rev-vdW-DF2 run on surface reaction cyclo[CH(SiI)CHCHCHCH]* -> cyclo[CH(Si)CHCHCHCH]* + I* on the (131) face of C54 TiSi2, Si/Ti-terminated, in the a < b < c setting finished: breaking I-Si bond distance at the TS = 4.20 Å, absolute value of the transition-state imaginary frequency, frozen slab = 4 cm^-1, net adsorbate charge at the transition state from Bader analysis = -1.74 e, ZPVE correction to the forward barrier height = -0.01 eV
rev-vdW-DF2 run on surface reaction SiH2I2(ads) → SiH2I(ads) + I(ads) on Ni/Si-terminated NiSi(111) initially covered with 6.9 Cl adatoms per nm², 1.16 nm² cell (remark: the barrier may be too low, as DFT didn't follow the whole path) finished: breaking I-Si bond distance at the TS = 3.28 Å, absolute value of the transition-state imaginary frequency, frozen slab = 85 cm^-1, net adsorbate charge at the transition state from Bader analysis = 0.01 e, ZPVE correction to the forward barrier height = -0.04 eV
rev-vdW-DF2 run on SiH2I2* → SiH2I* + I* elementary reaction on Si-terminated IrSi ((011) facet, axes b < a < c) with an Cl precoverage of 8.9 per nm², 1.57 nm² cell (remark: DFT didn't follow the whole path) finished: breaking I-Si bond distance at the TS = 2.94 Å, absolute value of the transition-state imaginary frequency, frozen slab = 137 cm^-1, net adsorbate charge at the transition state from Bader analysis = 0.31 e, ZPVE correction to the forward barrier height = -0.04 eV